DFT results

Ta4WC5 (R-3m); PBE; mass density: 14.54 g cm⁻³; average distance from each atom to its closest neighbor: 2.221 Å; cell length a: 3.150 Å; unit-cell parameter c: 38.58 Å; mean distance between the tantalum site and the 6 closest atoms: 2.234 Å
trigonal Al2 As3 Ga1 (#156); r2SCAN (remark: doubtful: it includes the strain energy of another functional's geometry); ΔH_f: -0.58 eV per atom
rhombohedral Al2 Cl1 P1 (#166); PBE; ΔH_f: -0.30 eV per atom
cubic Cd1 F3 Rb1 (#221); WC; atomic volume: 17.2 A^3/atom
cubic Fe2 Ge1 O4 (#227), +1.5% equibiaxial strain in (111); PBEsol (remark: doubtful); out-of-plane strain ε_⊥ for the (111) orientation: -1.842 %
FeCoNi2B4 (Pmm2); rSCAN; near-Fermi-level density of states (DOS, window half-width ≈ 0.2 eV): 0.336 states/eV per atom; spin polarization near the Fermi level: 5.20 %; highest spin magnetic moment among all atomic sites: 1.712 μ_B
orthorhombic Hg3 Mg2 Se5 (#44); GW (G0W0@PBE); theoretical E_gap: 0.88 eV
Ga4Se3S (P3m1); r2SCAN+D3(BJ); atomic volume: 23.7 A^3/atom
cubic Cd1 Ga4 Mg1 O8 (#216), [110] axis strained uniaxially by +2%; PBEsol+D3; theoretical E_gap: 2.19 eV
hexagonal Bi1 Se1 (#194); PBE+D3(BJ); near-Fermi-level density of states (DOS, window half-width ≈ 0.2 eV): 0.506 states/eV per atom; mean Fermi velocity ⟨v_F⟩: 7.962 10⁵ m/s; structural energy difference relative to the P-3m1 form: 157.5 meV atom⁻¹
orthorhombic Ge1 O4 Zr1 (#65); SCAN; theoretical E_gap: 2.01 eV
orthorhombic Cr2 I2 O1 S1 (#25), under an applied pressure of 2 GPa; LDA; highest spin magnetic moment among all atomic sites: 3.216 μ_B